When the (001) facet of ordered Cs₀.₅Li₀.₅I [Immm] (8.6 Å film) is calculated with PET-OMat-S (machine-learned potential), the surface energy per unit area is 0.13 J/m2.
We ran MACE-MPA-0 (machine-learned potential) on ScInLa₂Se₆ [Pm] and found that its bulk elastic modulus is 37 GPa.
When Al substituting for Pt in a sheet of PtSe2 (1 in 12) is calculated with r2SCAN, the E_vac − EF is 5.96 eV.
We ran TASK on the Mo_{Ca} defect in sodalite-type Ca₄Al₆O₁₃ (1 in 8) and found that its net spin magnetic moment per cell is 2 μB and its maximum local spin moment is 1.472 μB.
When the (010) facet of ordered TiNiGe₀.₅Si₀.₅ [Pmc2₁] (14.0 Å film) is calculated with HSE06, the density of states N(E) averaged over approximately EF ± 0.2 eV is 0.349 states/eV per atom.
When P substituting for S in K2Li2SSe [P4mm] (1 in 4) is calculated with rMS-RPBEl (remark: doubtful: it includes the strain energy of another functional's geometry), the substitution energy is 2.96 eV.
When the (11-20) surface of AgInSe2 [R3m] (4.3 Å film) is calculated with HSE06 (remark: doubtful: this k-mesh is coarse for a metal), the EA is 3.72 eV.
When In₄Sn₃O₁₂ [P1] is calculated with HSE06, the a-axis length is 6.163 Å, the lattice parameter b is 6.234 Å and the c is 6.267 Å.